Calculated properties

| compound | system | method | Al–Si separation averaged over 2 neighbours of the defect's aluminum atom (64-site supercell, single-k-point sampling) [Å] |
|---|---|---|---|
| diamond cubic Si | Fe(i)-Al(Si), defect charge +1, Cs point symmetry | HSE06 at r²SCAN's lattice | 2.409 |